Simulation summary

solid Zr(CH2tBu)(C5H5)2(Me) (CH2tBu has SMILES CC(C)(C)[CH2-]) (orthorhombic molecular crystal in Pbca with 8 formula units in the unit cell) was studied in r2SCAN-D4//rev-vdW-DF2 (remark: the same calculation in rev-vdW-DF2 missed its lab check on differences between like compounds), where its electronic energy change on sublimation (no vibrational terms) equals 100.6 kJ/mol, its sublimation enthalpy at 298 K, estimated as the static lattice energy magnitude minus 2RT equals 95.6 kJ/mol and its D4 vdW part of the vibrationless sublimation energy equals 64.2 kJ/mol. Within PBEsol ΔSCF on r2SCAN+rVV10 geometries, a surface O atom (bonded to H and Si, and to Ga of the adsorbate; 3.3 Å below the adsorbate-free surface's top heavy atom) beside intact adsorbed GaCl3 on low-cristobalite SiO2 (101) facet carrying trimethylsilyloxy groups at 2.4/nm² and OH at 2.4/nm² (adsorption density 0.61 nm⁻²) (remark: its lab check passed, but had no case like this; one of several forms of this termination) is found to have a binding energy E_b of the oxygen 1s level with respect to the vacuum level of the surface without adsorbates (calibrated to one measured line) of 539.10 eV and an O 1s chemical shift referenced to the substrate's own O 1s line of 1.88 eV. the cleavage of the Sc–O bond by HF in water for the ScCl2(H2O)-OSc(OH)2(H2O) cluster model of Sc2O3 (with 3 extra explicit water molecules and 1 M etchant, route where the new group first attaches to the metal) was studied in r2SCAN-D4/SMD//B3LYP-D4 (remark: this method missed its lab check; includes the metal's uptake of water; the metal may hold too few waters; forms with a further bridge, which can be much lower, were left out), where its ΔG(separated reactants → reactant complex) at 25 °C equals -95.2 kJ/mol, its relative Gibbs energy of TS1 (Sc-F formation, 25 °C, separated reactants taken as zero) equals -73.0 kJ/mol, its Gibbs free energy of the intermediate (bond intact, new non-water ligand on the metal) relative to the separated reactants at 25 °C equals -141.6 kJ/mol, its Gibbs energy of the Sc–O cleavage transition state (TS2) at 25 °C measured from the reactants at infinite separation equals -93.3 kJ/mol and its free energy of the product complex with respect to the isolated reactants at 25 °C equals -108.3 kJ/mol. Within rev-vdW-DF2, a bilayer of GaSe-type Ga2SSe (Se-Ga-Ga-S from the bottom) on GaSe in AbbA CaaC stacking (anion positions in capital letters, lowest plane first, strained to remove the lattice mismatch) (remark: not checked against measurements; sensitive to the choice of valence shells) is found to have a stacking energy relative to AbbA BccB of -0.39 meV per unit cell and a van der Waals gap (distance between facing atomic planes) of 3.232 Å.